{"compound": "InGaAl4N6", "space_group": "Pm", "method": "LDA", "remark": "doubtful: it includes the strain energy of another functional's geometry", "energy of mixing from GaAl2N3 and InAl2N3 in the Pm structure [meV/atom]": 10.70}